- InGaP2 in P3m1, 2 + 2 superlattice: HSE shear modulus (VRH average) 43.13 GPa, E_VRH 108.7 GPa, polycrystalline Poisson's ratio ν (Hill average) 0.260, HV (empirical estimate) 6.513 GPa, longitudinal acoustic velocity (polycrystalline average) 5.459 km/s, speed of sound (shear waves, polycrystal) 3.110 km/s
- TiNi2Pt2 in P2/c, 2 + 2 superlattice: EAM (force field) shear modulus (VRH average) 51.07 GPa, E_VRH 140.6 GPa, polycrystalline Poisson's ratio ν (Hill average) 0.376, longitudinal acoustic velocity (polycrystalline average) 4.355 km/s, speed of sound (shear waves, polycrystal) 1.940 km/s, ΘD (elastic) 273.1 K
- TiCrAu10 in #47, superlattice with a 1 + 1 repeat: PET-OMat-S (machine-learned potential) shear modulus (VRH average) 24.84 GPa, E_VRH 69.94 GPa, polycrystalline Poisson's ratio ν (Hill average) 0.408, longitudinal acoustic velocity (polycrystalline average) 3.130 km/s, speed of sound (shear waves, polycrystal) 1.234 km/s, ΘD (elastic) 160.2 K
- CsRbKCu3AsP in #160, superlattice with a 1 + 1 repeat: MACE-MPA-0 (machine-learned potential) shear modulus (VRH average) 5.21 GPa, E_VRH 13.63 GPa, elastic stiffness coefficient c11 22.27 GPa, elastic stiffness coefficient c12 2.51 GPa, elastic stiffness coefficient c13 8.43 GPa, elastic stiffness coefficient c33 24.71 GPa
- ordered Al0.5Ga0.5N in #160, superlattice with a 2 + 2 repeat: PET-MAD-S 1.6 (machine-learned potential) shear modulus (VRH average) 121.0 GPa, E_VRH 300.5 GPa, polycrystalline Poisson's ratio ν (Hill average) 0.241, HV (empirical estimate) 18.28 GPa, longitudinal acoustic velocity (polycrystalline average) 8.649 km/s, speed of sound (shear waves, polycrystal) 5.051 km/s
- Ta2VRu in #123: PET-OMat-S (machine-learned potential) shear modulus (VRH average) 92.00 GPa, E_VRH 242.6 GPa, elastic stiffness coefficient c11 348.4 GPa, elastic stiffness coefficient c12 166.7 GPa, elastic stiffness coefficient c13 152.9 GPa, elastic stiffness coefficient c33 359.4 GPa
- TaNb3Co2Ni2 in Cm, 2 + 2 superlattice: SevenNet-l3i5 (machine-learned potential) shear modulus (VRH average) 40.54 GPa, E_VRH 114.8 GPa, polycrystalline Poisson's ratio ν (Hill average) 0.416, longitudinal acoustic velocity (polycrystalline average) 5.274 km/s, speed of sound (shear waves, polycrystal) 2.000 km/s, ΘD (elastic) 278.7 K
- Co8NiPd in #47, superlattice with a 1 + 1 repeat: MACE-MPA-0 (machine-learned potential) shear modulus (VRH average) 97.14 GPa, E_VRH 249.3 GPa, polycrystalline Poisson's ratio ν (Hill average) 0.283, longitudinal acoustic velocity (polycrystalline average) 5.899 km/s, speed of sound (shear waves, polycrystal) 3.244 km/s, ΘD (elastic) 477.6 K
- AgLaPdPtAl2 in #13, superlattice with a 2 + 2 repeat: SevenNet-l3i5 (machine-learned potential) shear modulus (VRH average) 24.26 GPa, E_VRH 67.26 GPa, polycrystalline Poisson's ratio ν (Hill average) 0.387, longitudinal acoustic velocity (polycrystalline average) 3.942 km/s, speed of sound (shear waves, polycrystal) 1.696 km/s, ΘD (elastic) 211.0 K
- Ni4BC in #164, superlattice with a 2 + 2 repeat: SevenNet-0 (machine-learned potential) shear modulus (VRH average) 27.90 GPa, E_VRH 79.02 GPa, polycrystalline Poisson's ratio ν (Hill average) 0.416, longitudinal acoustic velocity (polycrystalline average) 5.079 km/s, speed of sound (shear waves, polycrystal) 1.922 km/s, ΘD (elastic) 307.2 K
- CaYS2 in #123: MACE-MPA-0 (machine-learned potential) shear modulus (VRH average) 48.02 GPa, E_VRH 118.4 GPa, elastic stiffness coefficient c11 132.6 GPa, elastic stiffness coefficient c12 64.21 GPa, elastic stiffness coefficient c13 24.03 GPa, elastic stiffness coefficient c33 174.2 GPa
- Co3Ni3Cu2 in Pmm2, 1 + 1 superlattice: EAM (force field) shear modulus (VRH average) 68.50 GPa, E_VRH 180.0 GPa, polycrystalline Poisson's ratio ν (Hill average) 0.314, longitudinal acoustic velocity (polycrystalline average) 5.340 km/s, speed of sound (shear waves, polycrystal) 2.781 km/s, ΘD (elastic) 413.5 K
- V2Ru2CoNiPt2 in #47, superlattice with a 1 + 1 repeat: MACE-MPA-0 (machine-learned potential) shear modulus (VRH average) 137.3 GPa, E_VRH 347.3 GPa, polycrystalline Poisson's ratio ν (Hill average) 0.265, longitudinal acoustic velocity (polycrystalline average) 5.819 km/s, speed of sound (shear waves, polycrystal) 3.292 km/s, ΘD (elastic) 460.0 K
- HfTiZnN in #13, superlattice with a 2 + 2 repeat: PET-OMAD-S (machine-learned potential) shear modulus (VRH average) 80.12 GPa, E_VRH 202.0 GPa, polycrystalline Poisson's ratio ν (Hill average) 0.260, longitudinal acoustic velocity (polycrystalline average) 5.185 km/s, speed of sound (shear waves, polycrystal) 2.951 km/s, ΘD (elastic) 407.2 K
- Zr6Al2BC in #225, superlattice with a 1 + 1 repeat: PET-OMat-S (machine-learned potential) shear modulus (VRH average) 82.24 GPa, E_VRH 202.4 GPa, polycrystalline Poisson's ratio ν (Hill average) 0.230, longitudinal acoustic velocity (polycrystalline average) 6.571 km/s, speed of sound (shear waves, polycrystal) 3.889 km/s, ΘD (elastic) 480.1 K
- ordered Mg0.5Cd0.5At2 in #17, superlattice with a 2 + 2 repeat: PET-MAD-S 1.6 (machine-learned potential) (remark: doubtful: it relaxed to a cell whose proportions differ from the given one's by over 8%) shear modulus (VRH average) 4.38 GPa, E_VRH 11.41 GPa, polycrystalline Poisson's ratio ν (Hill average) 0.303, longitudinal acoustic velocity (polycrystalline average) 1.591 km/s, speed of sound (shear waves, polycrystal) 0.846 km/s, ΘD (elastic) 79.59 K
- In2H2SeS in #2, superlattice with a 2 + 2 repeat: PET-OMAD-S+D3(BJ) (machine-learned potential) (remark: doubtful: it relaxed to a cell whose proportions differ from the given one's by over 8%) shear modulus (VRH average) 10.87 GPa, E_VRH 27.33 GPa, polycrystalline Poisson's ratio ν (Hill average) 0.258
- CoNiCu2 in #44: EAM (force field) shear modulus (VRH average) 63.24 GPa, E_VRH 163.7 GPa, polycrystalline Poisson's ratio ν (Hill average) 0.294, longitudinal acoustic velocity (polycrystalline average) 4.957 km/s, speed of sound (shear waves, polycrystal) 2.675 km/s, ΘD (elastic) 393.9 K
- Li2Se2AsPS2 in #6, superlattice with a 1 + 1 repeat: DFT-LDA shear modulus (VRH average) 26.13 GPa, E_VRH 64.82 GPa, polycrystalline Poisson's ratio ν (Hill average) 0.241, longitudinal acoustic velocity (polycrystalline average) 4.458 km/s, speed of sound (shear waves, polycrystal) 2.606 km/s, ΘD (elastic) 325.6 K
- ordered Ba0.5Sr0.5FeCoP2 in #21, superlattice with a 1 + 1 repeat: MACE-MPA-0 (machine-learned potential) shear modulus (VRH average) 45.35 GPa, E_VRH 115.2 GPa, polycrystalline Poisson's ratio ν (Hill average) 0.270, longitudinal acoustic velocity (polycrystalline average) 5.088 km/s, speed of sound (shear waves, polycrystal) 2.858 km/s, ΘD (elastic) 366.1 K
- HfLi2AgAuHg in Pm, 1 + 1 superlattice: PET-MAD-S 1.6 (machine-learned potential) shear modulus (VRH average) 15.88 GPa, E_VRH 43.66 GPa, polycrystalline Poisson's ratio ν (Hill average) 0.375, longitudinal acoustic velocity (polycrystalline average) 2.706 km/s, speed of sound (shear waves, polycrystal) 1.212 km/s, ΘD (elastic) 155.7 K
- Sr2MnZnO2S2 in P3m1: PET-OMat-S (machine-learned potential) shear modulus (VRH average) 27.47 GPa, E_VRH 71.49 GPa, elastic stiffness coefficient c11 99.85 GPa, elastic stiffness coefficient c12 44.45 GPa, elastic stiffness coefficient c13 42.84 GPa, elastic stiffness coefficient c33 82.62 GPa
- V4AlInC2 in P-3m1, 2 + 2 superlattice: PET-MAD-S 1.6 (machine-learned potential) shear modulus (VRH average) 107.9 GPa, E_VRH 260.1 GPa, polycrystalline Poisson's ratio ν (Hill average) 0.205, longitudinal acoustic velocity (polycrystalline average) 6.908 km/s, speed of sound (shear waves, polycrystal) 4.207 km/s, ΘD (elastic) 594.8 K
- ZrScCu4Ag6 in #25, superlattice with a 1 + 1 repeat: MACE-MPA-0 (machine-learned potential) shear modulus (VRH average) 43.96 GPa, E_VRH 115.8 GPa, polycrystalline Poisson's ratio ν (Hill average) 0.317, longitudinal acoustic velocity (polycrystalline average) 4.361 km/s, speed of sound (shear waves, polycrystal) 2.258 km/s, ΘD (elastic) 294.7 K
- CsKAgF5 in #47, superlattice with a 1 + 1 repeat: PET-MAD-S 1.6 (machine-learned potential) shear modulus (VRH average) 6.33 GPa, E_VRH 17.36 GPa, maximum phonon frequency at Γ (simulation cell) 518.2 cm^-1, polycrystalline Poisson's ratio ν (Hill average) 0.371, longitudinal acoustic velocity (polycrystalline average) 2.808 km/s, speed of sound (shear waves, polycrystal) 1.273 km/s
- rock-salt CaO in Fm-3m: MACE-MPA-0+D3(BJ) (machine-learned potential) shear modulus (VRH average) 79.33 GPa, E_VRH 192.8 GPa, elastic stiffness coefficient c11 224.4 GPa, elastic stiffness coefficient c12 57.16 GPa, elastic stiffness coefficient c44 76.61 GPa, polycrystalline Poisson's ratio ν (Hill average) 0.215; vs experiment: shear modulus = 81.2 GPa (lime, 298 K), Young's modulus = 181 GPa (polycrystal, 273 K), C11 = 221.89 GPa (rock salt, 298 K, sound velocities), C12 = 60 GPa (lime, single crystal, 298 K), C44 = 80.6 GPa (cubic), Poisson's ratio = 0.21 (polycrystal, 298 K)
- Ti4Ag in #139: MACE-MPA-0 (machine-learned potential) shear modulus (VRH average) 34.24 GPa, E_VRH 93.95 GPa, elastic stiffness coefficient c11 203.1 GPa, elastic stiffness coefficient c12 58.52 GPa, elastic stiffness coefficient c13 107.7 GPa, elastic stiffness coefficient c33 148.0 GPa
- Sc2AsS in #166: PET-OMat-S (machine-learned potential) shear modulus (VRH average) 54.94 GPa, E_VRH 136.3 GPa, elastic stiffness coefficient c11 156.9 GPa, elastic stiffness coefficient c12 46.15 GPa, elastic stiffness coefficient c13 60.69 GPa, elastic stiffness coefficient c33 140.4 GPa
- Ir3NiAu in P2/c, 2 + 2 superlattice: PET-OMat-S (machine-learned potential) shear modulus (VRH average) 105.7 GPa, E_VRH 277.3 GPa, polycrystalline Poisson's ratio ν (Hill average) 0.311, longitudinal acoustic velocity (polycrystalline average) 4.500 km/s, speed of sound (shear waves, polycrystal) 2.355 km/s, ΘD (elastic) 321.6 K
- Ti4MoCo3 in #123: PET-OMat-S (machine-learned potential) shear modulus (VRH average) 52.44 GPa, E_VRH 141.9 GPa, elastic stiffness coefficient c11 235.4 GPa, elastic stiffness coefficient c12 154.0 GPa, elastic stiffness coefficient c13 107.4 GPa, elastic stiffness coefficient c33 243.7 GPa
- CoRhPt4 in Cmmm, 1 + 1 superlattice: PET-OMat-S (machine-learned potential) shear modulus (VRH average) 86.30 GPa, E_VRH 227.9 GPa, polycrystalline Poisson's ratio ν (Hill average) 0.320, longitudinal acoustic velocity (polycrystalline average) 4.287 km/s, speed of sound (shear waves, polycrystal) 2.205 km/s, ΘD (elastic) 300.2 K
- ordered Hf0.5Zr0.5TiGe in #99, superlattice with a 1 + 1 repeat: PET-OMAD-S (machine-learned potential) shear modulus (VRH average) 47.54 GPa, E_VRH 126.0 GPa, maximum phonon frequency at Γ (simulation cell) 309.3 cm^-1, polycrystalline Poisson's ratio ν (Hill average) 0.325